{"compound": "Si-N bond breaking by H2O in the water-solvated Si(NH₂)₃-NHCH₃ cluster model of SiCN", "system": "neat H₂O, associative path, 3 added explicit H₂O", "method": "r2SCAN-D4/SMD//B3LYP-D4", "remark": "this method missed its lab check; ωB97M-V's Si-N barriers are far below those from measured etch rates", "Gibbs free energy barrier at 25 °C (largest rise from the reactants or any preceding minimum) [kJ/mol]": 53.3, "log10(k_Eyring/s⁻¹) per bond at 25 °C in pure water": 3.5}
{"compound": "the reaction AlHI2* → AlI2* + H* on Al/Ni-terminated NiAl(110)", "method": "rev-vdW-DF2", "Al-H bond length in the transition state (breaking bond) [angstrom]": 2.45, "TS imaginary mode frequency with a frozen slab (absolute value) [cm^-1]": 348, "net adsorbate charge at the transition state from Bader analysis [e]": 0.04, "ZPE(TS) − ZPE(reactant state) [eV]": -0.06}
{"compound": "hydroxylated (111)-oriented slab of bixbyite Y₂O₃ with 3.1 bridged OH groups per nm²", "system": "Cl atom (in ClMoO2; bonded to Mo) of the adsorbed product of the step O-H* + MoO2Cl2 → O-MoO2Cl* + HCl, coverage 0.52 × 10¹⁴ cm⁻²", "method": "PBEsol ΔSCF on r2SCAN+rVV10 geometries", "remark": "not checked against measurements; the product may have lower forms; less sure, as electrons probably drifted into a level that the hole pulls down", "Cl 2p3/2 binding energy shift relative to Cl bonded to Mo in gas-phase MoO₂Cl₂ [eV]": -2.04}
{"compound": "clean ruthenium (0001) versus OH-terminated amorphous HfO₂ (6.7 OH/nm²)", "system": "initial uptake of tetrakis(dimethylamido)hafnium after the inhibitor diethyl sulfide (100 Pa; a layer with a one-molecule gap in each cell wherever it stays), precursor partial pressure 10 Pa", "method": "transition-state theory on optB88-vdW//r2SCAN+rVV10 (no better than guessing on published processes)", "remark": "r2SCAN+rVV10 missed its lab check on sticking probabilities; first steps on ideal surfaces, not a film's selectivity; one patch of a glass that a learned potential made; this approach missed its lab check on selectivity; uptake on Ru(0001) is rough", "log10 of the uptake rate ratio of Ru(0001) to HfO₂ at 150 °C": -2.4, "log10 of the uptake rate ratio of Ru(0001) to HfO₂ at 250 °C": -4.0, "log10 of the uptake rate ratio of Ru(0001) to HfO₂ at 350 °C": -5.0}
{"compound": "bare (1̄11) surface of monoclinic HfO₂", "system": "C atom (bonded to O and 2 C) of intact adsorbed acetylacetone (enol), coverage 0.76 × 10¹⁴ cm⁻²", "method": "r2SCAN ΔSCF on r2SCAN+rVV10 geometries", "remark": "not checked against measurements; at best metastable, as a reacted form is lower", "C 1s CLS (ref. C in gas-phase acacH, bonded to O and 2 C, heavy-neighbour distances 1.31, 1.38 and 1.49 Å) [eV]": -1.03, "initial-state part of the C 1s shift (relative to C bonded to O and 2 C in gaseous Hacac, 1.31, 1.38 and 1.49 Å from its heavy neighbours) [eV]": 0.44, "final-state (screening) part of the C 1s shift (relative to C bonded to O and 2 C in gaseous Hacac, 1.31, 1.38 and 1.49 Å from its heavy neighbours) [eV]": -1.47}
{"compound": "methylated amorphous SiO2 (a model of SiOCH), with 2.8 Si-CH3 and 1.4 OH per nm²", "system": "reaction O-H* + SiMe2(nBu)(NMe2) → O-SiMe2(nBu)* + HNMe2 (SiMe2(nBu)(NMe2) = butyl(dimethylamino)dimethylsilane), 1.45 nm² cell", "method": "rev-vdW-DF2//r2SCAN+rVV10", "remark": "r2SCAN+rVV10 missed its lab check on barriers; one patch of a glass that a learned potential made; the slab may have a lower form", "barrier height measured from the adsorbed state [eV]": 0.57, "ETS − E(separated reactants) [eV]": -0.45}
{"compound": "ferroelectric lithium niobate", "space_group": "R3c, #161", "system": "As atom occupying a Li lattice site (AsLi), using elemental reference phases for the atomic chemical potentials", "method": "rev-vdW-DF2 with HSE06 band edges", "remark": "not checked against measurements", "formation energy with the Fermi level at midgap [eV]": 1.89, "most stable charge state with the Fermi level at midgap [e]": 4}
{"compound": "Si(001)-2×1 with adsorbed H on all spectator sites", "system": "band of the bend of SiH bonded to Cl and two Si (the higher in wavenumber of 2 such; one mode per cell) at the reacting site before the step Cl* + H* → HCl(g) (with one atom from each of two neighbouring top atoms that aren't dimerised (SiH-Cl and GeH-H); each site atom also has an outer H), slab model with a cell area of 2.4 nm²", "method": "r2SCAN+rVV10", "remark": "not checked against measurements; this method's intensities are noisy on Si and Ge, and weak ones by twofold or more", "absolute IR intensity A per cell (E-field perpendicular to the surface) [km/mol]": 18}
{"compound": "non-crystalline Al₂O₃ carrying 7.2 OH per nm² of surface", "system": "Cl atom (bonded to In, and to Al of the surface) of intact adsorbed InCl3, coverage 0.90 × 10¹⁴ cm⁻²", "method": "HSE06 ΔSCF on r2SCAN+rVV10 geometries", "remark": "its lab check passed, but had no case like this; one small patch, and a learned potential made the glass; the surface is metastable, as it has a lower form; a bond of the surface opens", "Cl 2p3/2 core-electron binding energy (CEBE) from the adsorbate-free substrate's vacuum level on a scale anchored to one measured line [eV]": 203.59}
{"compound": "polar orthorhombic (Pca21) ZrO2 with N on 3.12% of the anion sites and compensating vacancies on 1.56% of the O sites", "system": "(001) film at 0% biaxial strain, Zr32O61N2 cell", "method": "r2SCAN+rVV10", "mean qB(Zr) [e]": 2.67, "mean qB(O) [e]": -1.35, "mean qB(N) [e]": -1.69}
{"compound": "amorphous InGaZnO4 of low density (5.24 g/cm³)", "system": "In atom (bonded to 5 O at 2.02 to 2.24 Å), defect-free, quenched sample 3", "method": "HSE06 on r2SCAN geometries", "remark": "such values missed their lab check, which had only other elements; a learned potential made the glass", "¹¹⁵In quadrupole coupling C_Q (eQV_zz/h) [MHz]": -208}
{"compound": "amorphous 3:1:2 indium-gallium-zinc oxide", "system": "O atom (bonded to 2 In and 1 Ga at 1.84 to 2.21 Å), quenched, defect-free, sample ID 2", "method": "r2SCAN with semicore states", "remark": "such values missed their lab check; a learned potential made the glass; the sign means little, as η is near 1", "NQCC C_Q for ¹⁷O [MHz]": -3.60}